formula	symmetry	system	theory	remark	result
amorphous InGaZnO4 of low density (4.75 g/cm³)	-	O atom (bonded to 2 In and 2 Zn; 2.48 Å from the defect) at an O vacancy holding two H (charge 0; as two H on metals; the missing O was bonded to 1 In and 3 Zn; nearest metals Zn at 1.8 Å, In at 1.9 Å, Zn at 2.0 Å, Zn at 3.2 Å and Zn at 3.2 Å)	HSE06 on r2SCAN geometries	such values missed their lab check; a learned potential made the glass; includes a lasting rearrangement of the glass	nuclear quadrupole coupling constant C_Q of ¹⁷O -2.20 MHz
m-ZrO2	-	vacancy–Nb defect pair (V_O–Nb_Zr), charge -1, spin 1, on the O site with 4 Zr at a mean 2.21 Å, about C1 symmetry, nucleus: Zr with 6 O at 2.01 to 2.32 Å, 3.3 Å from the atom with the most spin	HSE06	-	integrated spin magnetization in the atom's Voronoi volume -0.011 electrons; PAW-sphere s spin population of the atom -0.003 electrons; integrated p spin density inside the atomic PAW sphere -0.001 electrons; atomic d spin population ρ_d (PAW sphere) -0.004 electrons
ZrSiO4	I4_1/amd	N substitutional on O (N_O)	DD-RSH-CAM	this method missed its lab check on levels	ZPL (e⁻ capture at q = 0) 4.37 eV; E_rel (e⁻ capture at q = 0) 1.33 eV; average phonon energy ⟨ħω⟩ for electron trapping at a defect of charge 0 72 meV; lower bound on the Huang–Rhys factor S for electron capture in charge state 0 18.5; classical NMP barrier (e⁻ capture, initial charge state 0) 1.73 eV; peak photon energy emitted if electron capture by the 0 charge state is radiative 3.03 eV
atomic H coadsorbed with 12.6 preadsorbed Si atoms per nm² on Ru(0001)	-	1.59 nm² cell	optB88-vdW//rev-vdW-DF2	the same calculation in rev-vdW-DF2 missed its lab check on clean surfaces; an adsorbed state may be short-lived; the layer has a lower arrangement that the search missed; the search may have missed a lower arrangement of the layer; the clean surface's cell may differ in width	adsorption energy penalty vs. the clean surface (positive = weaker binding) 0.00 eV
(Sc, W):ZrO2, antipolar orthorhombic Pbca, Sc/(all cations) = 12.5%, W/(all cations) = 6.25%	-	stress-free, one quasi-random Zr26Sc4W2O64 cell	r2SCAN+rVV10	-	effective coordination number of O 3.3; d_mean(O), bond length 2.125 angstrom
product complex of the gas-phase ligand exchange TiH2CpCl + SiH4 → TiH3Cp + SiH3Cl	-	singlet	PBE0-D3(BJ)//ωB97X-D3(BJ)	not checked against measurements	H_rel (298 K, separated reactants as zero) 46.8 kJ mol⁻¹
AlN (10-10) surface, otherwise clean	-	reaction Al(CH3)3(g) + NH2* → NH(Al(CH3)2)* + CH4(g) (exchange with a surface group; the two bonds swap partners) at a surface Al atom, a neighbouring N bears H, 1.23 nm² cell	r2SCAN+rVV10	-	transition-state interatomic distance of the Al–N bond made in the reaction 1.87 angstrom; transition-state interatomic distance of the C–H bond made in the reaction 1.40 angstrom; transition-state interatomic distance of the Al–C bond broken in the reaction 2.20 angstrom; transition-state interatomic distance of the N–H bond broken in the reaction 1.39 angstrom; lower bound on the imaginary vibrational wavenumber of the transition state 1358 cm⁻¹
α-cristobalite SiO2(101) slab bearing 4.9 single silanols (≡Si-OH) per square nanometer of surface	-	band of the C-C stretch of CH3 bonded to C (one mode per cell) at the reacting site after the step O-MoCl4* + AlEt3 → O-MoEtCl3* + AlEt2Cl (earlier: MoCl5 binds at O-H and loses Cl as HCl), 1.6 nm² cell	rev-vdW-DF2	such values missed their lab check in r2SCAN+rVV10; the product may have lower forms	band position (harmonic approximation) 972 cm⁻¹
rock-salt MgO	-	Nb substitutional on Mg (Nb_Mg), charge +3	r2SCAN + T-matrix	not checked against measurements; the defect's scattering is probably a little low; a charged defect's resonance can depend on the cell's size	ν_res, lowest resonant scattering frequency of phonons, sharp or broad, from phase shifts 5.2 THz
Si-segregated Ir(111)/Ti(0001) coincidence interface	-	substituting on the most compressed Ir site, one solute atom per 1.02 nm², matched at 16:13 surface cells, rotated by 13.9°, Ti strained by 2.7% and 2.7%	r²SCAN	not checked against measurements; an idealized interface, with no sites tried inside the Ti; the interface's composition is only metastable; a lower structure may exist	E_seg relative to a substitutional site in bulk Ir (negative if bound) -0.09 eV
bixbyite La2O3	-	F interstitial (F_i)	r²SCAN	-	d_NN(F–La) at q = -1 2.49 angstrom
α-PdCl2, (110) surface	-	reaction Pd(PEt3)2* + 2 Cl* → Pd vacancy + PdCl2(PEt3)2(g) at a top Pd atom (originally bonded to 4 Cl), 1.55 nm² cell	RPBE//r2SCAN+rVV10	not checked against measurements	ΔE_des of the etch product -0.39 eV
the gas-phase protolysis BCl3 + (CH3)3CNH2 → BCl2NHC(CH3)3 + HCl	-	-	r2SCAN-D4//ωB97X-D3(BJ)	-	H(products) − H(reactants) at 298 K -51.5 kJ mol⁻¹
clean Ir(111)	-	C atom (in C8H20N2Si; bonded to 3 H and C; one of 4 alike) of reacted SiH2(NEt2)2 (split into C8H20N2Si (on Ir) and 2 × H (on Ir)), coverage 0.63 per nm²	r2SCAN on r2SCAN+rVV10 geometries	other products may be lower	C Bader charge (ground state) 0.05 e; range of initial-state C 1s core-level shifts among like atoms (max − min) 0.41 eV
amorphous In-Zn oxide (In:Zn = 2:1)	-	In atom (neighbours O at 2.08, 2.15, 2.19, 2.25 and 2.61 Å; H at 1.82 Å; nearest metal In at 3.04 Å; 1.82 Å from the defect) at interstitial H (charge -1; as H on metal; nearest metals In at 1.8 Å, In at 1.9 Å, Zn at 2.6 Å, In at 3.2 Å and Zn at 3.5 Å)	r²SCAN	such values missed their lab check, which had only other elements; a learned potential made the glass; usually not the lowest form at this charge	¹¹⁵In quadrupole coupling C_Q (eQV_zz/h) 319 MHz; asymmetry parameter η of the electric field gradient tensor 0.17
an extra Mo atom in amorphous Ru50Ti50	-	relaxed from the largest voids, mean over sites	RPBE on r2SCAN geometries	not checked against measurements; a learned potential made the glass	solution energy referenced to bulk Mo 0.82 eV
α-Al2O3	R-3c	Ag on Al's site, charge 0, spin 1, about C3 symmetry, nucleus: Al with 6 O at 1.82 to 1.99 Å, 3.25 Å from the atom with the most spin, mean of 3 alike	DD-PBE0 on HSE06 geometries	the sign means little, as η is near 1	²⁷Al quadrupolar coupling constant -3.01 MHz
β-Ga2O3	-	Ti–Al defect pair (Ti_Ga–Al_Ga), charge 0, spin 1/2, on the Ga site with 6 O at a mean 2.00 Å and the Ga site with 6 O at a mean 2.00 Å, about C1 symmetry, nucleus: Ga with 6 O at 1.93 to 2.08 Å, 3.08 Å from the atom with the most spin	PBEsol on HSE06 geometries	rough, as it's sensitive to the k-mesh; the isotropic part lacks core polarization	A_iso(⁶⁹Ga) 314 MHz; Ga-69 dipolar hyperfine constant A_dip (A∥ = A_iso + 2A_dip) 1.08 MHz
GaAs	F-43m	Au_Ga substitutional defect at a 30° Shockley partial with As core, Burgers vector 1/6⟨112⟩, line along ⟨110⟩, glide plane (111), core structure: glide set, with its core atoms paired along the line, one defect per 16.0 Å of line	HSE06 on r2SCAN geometries	not checked against measurements	lowest-formation-energy charge state in the dislocation core, E_F at midgap -1 e; most stable charge state in the bulk with the Fermi level at mid-gap -1 e; (+1/0) transition level above the bulk valence band maximum for the defect in bulk material 0.02 eV; (0/-1) transition level above the bulk valence band maximum for the defect in bulk material 0.36 eV; (-1/-2) transition level above the bulk valence band maximum for the defect in bulk material 0.70 eV
reaction of adsorbed MoCl5 with adsorbed B to give adsorbed MoCl4 and adsorbed BCl on Mo(321) pre-covered with 16.2 B atoms per nm²	-	1.11 nm² cell	harmonic transition-state theory on rev-vdW-DF2	this method missed its lab check on clean surfaces' barriers; it may split as it lands; the search may have missed a lower arrangement of the layer; may be too fast, as any rise to the separated fragments isn't counted	log10 of the site-normalized forward rate constant in s⁻¹ at unit coverages, 200 °C 6.6; log10 of the site-normalized forward rate constant in s⁻¹ at unit coverages, 300 °C 7.8; log10 of the site-normalized forward rate constant in s⁻¹ at unit coverages, 400 °C 8.6
amorphous Na2Si2O5	-	one H2 molecule, at one cell's lowest site, centred 2.83 Å from the nearest atom of the undisturbed glass, closest contact H to O 2.53 Å	rev-vdW-DF2 on r2SCAN+rVV10 geometries	not checked against measurements; a learned potential made the glass	E(host + dissolved gas) − E(host) − E(free gas) -0.15 eV
wurtzite ZnO	P6_3mc	Br substitutional on O (Br_O), in its lowest form at each charge	HSE06	not checked against measurements	relaxation volume in charge state +1 with the Fermi level at the valence band maximum 17.8 Å3; relaxation volume of the defect with charge +1, electron chemical potential at the CBM 20.4 Å3; biaxial strain coefficient of the formation energy ((001) plane, tensile strain positive) in charge state +1, Fermi energy at the valence-band maximum -181 meV/%; dE^f/dε under [100] uniaxial tension, charge state +1, E_F = E_V -51 meV/%
SiO2/Si(001)	-	Si dangling bond (backed by three Si, a centre of the Pb family) near the interface, 0.9 Å into the Si from interface 1, total charge 0, reaction: Si-H + H2O → Si-OH + H2	HISS	one path at one site in one model; the reactants have a lower arrangement; not checked against measurements	energy of the reaction's starting structure, taking the isolated uncharged passivated site plus H2O in vacuum as zero 0.33 eV
MoCl5 on rutile SnO2(110) with a fluorinated surface of 4.7 terminal and 4.7 bridging F per nm²	-	coverage 0.78 per nm², intact	r2SCAN+rVV10	the gap nearly closes, so it's sensitive to the cell and method	non-local van der Waals contribution to the adsorption energy -0.47 eV; ΔZPE_ads 0.03 eV; highest normal-mode wavenumber of the adsorbate in the harmonic approximation 428 cm⁻¹
gas-phase dissociative ionization e⁻ + Y(OEt)3 → Y(OEt)2⁺ + OEt + 2 e⁻	-	-	PBE0-D3(BJ)//ωB97X-D3(BJ)	not checked against measurements; a structure keeps a stray imaginary mode	thermochemical threshold at 0 K 9.84 eV
amorphous oxide of In and Zn in the atomic ratio 5:1	-	O atom (bonded to 3 In; to 4 In without the defect; 3.26 Å from the defect) at an O vacancy with one H 3.7 Å away (charge -1; as H on metal; the missing O was bonded to 3 In; the metals nearest to the vacant site are In at 1.9 Å, In at 2.0 Å, In at 2.4 Å, In at 2.7 Å and Zn at 4.0 Å)	LAK on r2SCAN geometries	such values missed their lab check; a learned potential made the glass; the structure isn't a minimum in HSE06; it may ionize in a larger cell; metals trap two of the electrons, and in HSE06 such forms are almost never as stable as charge +1; the sign means little, as η is near 1	nuclear quadrupole coupling constant C_Q of ¹⁷O -4.31 MHz
amorphous phase of In-Ga-Zn-O with 1:4:1 cation stoichiometry	-	O atom (bonded to 2 Ga and 1 Zn; 3.91 Å from the defect) at interstitial H (charge +1; as a hydroxyl; nearest metals Ga at 2.4 Å, Ga at 2.4 Å, Ga at 2.7 Å, In at 3.1 Å and Ga at 3.1 Å)	LAK on r2SCAN geometries	such values missed their lab check; a learned potential made the glass	nuclear quadrupole coupling constant C_Q of ¹⁷O -4.63 MHz
OH adsorbed on bare InAs(110)	-	coverage 0.64 per nm², intact	RPBE-D3//r2SCAN+rVV10	the same calculation in r2SCAN+rVV10 missed its lab check	adsorption energy (negative if bound) -2.08 eV
SiH2Cl2 on the hydrogen-terminated diamond (111) surface (one H per top-layer C atom)	-	coverage 1.14 per nm², intact	r2SCAN+rVV10	-	net charge of the adsorbed species by Bader partitioning -0.01 e; adsorption-induced vacuum level shift -0.15 eV
MoP	P-6m2	freestanding 1.12-nm-thick (10-10)-oriented thin film, 8 atomic layers, unlike faces with the top one P-terminated, with 9.7 O atoms/nm² adsorbed in an ordered layer on the top face, 300 K, current along [0001]	PBEsol on rescaled r2SCAN geometries	not checked against measurements	ballistic-limit G/W 6.90 G₀/nm; Sharvin conductance per unit area 0.480 ×10¹⁵ S/m²; ballistic conductance per area normalized to the bulk value 0.633; conductivity relative to bulk at the same constant relaxation time 0.341; ballistic conductance normalized to the clean-film value in the same crystallographic direction 0.783
amorphous oxide of In and Zn in the atomic ratio 1:1	-	O atom (of a hydroxyl; neighbours In at 2.12 Å (which has 6 O), In at 2.18 Å (6 O); H at 1.007 Å; 1.01 Å from the defect) at interstitial H (charge -1; as a hydroxyl; nearest metals In at 2.5 Å, In at 2.7 Å, In at 2.8 Å, In at 2.8 Å and In at 3.1 Å)	LAK on r2SCAN geometries	such values missed their lab check; a learned potential made the glass; it may ionize in a larger cell; metals trap two of the electrons, and in HSE06 such forms are almost never as stable as charge +1	nuclear quadrupole coupling constant C_Q of ¹⁷O 5.05 MHz; asymmetry parameter η of the electric field gradient tensor 0.60
dissociation of adsorbed Ti(CH3)Cl3 into Ti(CH2)Cl3* and H* on Al-terminated Al3Ti(110) bearing 5.7 C2H5 per nm²	-	1.4 nm² cell	RPBE//rev-vdW-DF2	the layer rearranges into a higher form than its reference, and a lower one may exist; a lower path may have been missed	E_TS relative to the gas-phase reactant 3.61 eV